DFT results

Sr2C2I [P-1] / r2SCAN+rVV10 / formation energy: -0.7 eV/atom
CdC2O4·3H2O [P-1, #2] / r2SCAN+rVV10 / electron mass (at 21° from the normal to the bc plane): 4.3 m_e / electron mass (at 12° from [101]): 10 m_e / electron mass (at 7° from the normal to the ac plane): 35 m_e
Ba8AuO2 [C2/m, #12] / r2SCAN+rVV10 / log moment slope with log volume: -0.68 / hydrostatic bulk modulus: 9.8 GPa
Sc3Zr2S8 [C2/m, #12] / DFT (r2SCAN) / field gradient Vzz (Zr): -2.54 ×10²¹ V/m² / field gradient's asymmetry (Zr): 0.42 / quadrupole coupling size (Zr): 10.8 MHz / highest NQR line (Zr): 3.14 MHz
La4CuMn3O12 [P-1, #2] / r2SCAN+U / plasma frequency: 1.04 eV / rms Fermi velocity: 2.61 ×10⁵ m/s / resistivity times mean free path: 127 ×10⁻¹⁶ Ω m² / lowest plasma frequency: 0.55 eV / highest plasma frequency: 1.42 eV / resistivity times mean free path along best axis: 74.4 ×10⁻¹⁶ Ω m²
Ba5GeSb2 [Pnma] / r2SCAN+rVV10 / field gradient Vzz (Ge): 4.75 ×10²¹ V/m² / field gradient's asymmetry (Ge): 0.66 / quadrupole coupling size (Ge): 22.5 MHz / highest NQR line (Ge): 3.61 MHz / field gradient Vzz (Sb): 4.41 ×10²¹ V/m² / field gradient's asymmetry (Sb): 0.85
CaZn11Si [C2/m] / DFT (r2SCAN) / nearest neighbours (Zn–Zn): 2.53 Å / nearest neighbours (Zn–Si): 2.56 Å / nearest neighbours (Ca–Zn): 3.12 Å
Gd7YO12 [I212121] / DFT (r2SCAN) / mean Bader basin volume (Gd): 15.3 Å³ / mean Bader basin volume (Y): 13.1 Å³ / mean Bader basin volume (O): 16.1 Å³
Zn2PaPuO8 [Cmmm, #65] / DFT (r2SCAN) / electron density of states mass: 3.5 m_e / effective density of conduction states at 300 K: 1.6e+20 per cm³ / distance to the next conduction band of its spin: 0.01 eV / distance to the conduction bottom of the other spin: 0.17 eV / hole mass: 1.9 m_e / hole density of states mass: 4.2 m_e
AgNbF6 [P42/mcm, #132] / DFT (r2SCAN) / mean Bader basin volume (Ag): 20.1 Å³ / mean Bader basin volume (Nb): 8.5 Å³ / mean Bader basin volume (F): 14.7 Å³
LaNb2Ga4 [I4/mmm] / DFT (r2SCAN) / bulk modulus: 116 GPa
TiBr2 [P-3m1] / r2SCAN+U+rVV10 shifted to the HSE06 gap / refractive index at long wavelengths: 1.98 / electronic permittivity: 3.93 / refractive index at 589 nm: 2.06 / birefringence at long wavelengths: 0.114 / birefringence at 589 nm: 0.180 / Abbe number: 11